[HSE06] F_O at the (101) twin boundary in monoclinic HfO₂, charge state +1, one solute atom per 0.82 nm² (remark: not checked against measurements; no finite-size charge correction): energy of the solute at its most stable segregation site minus that on a substitutional site in bulk HfO₂ = -0.19 eV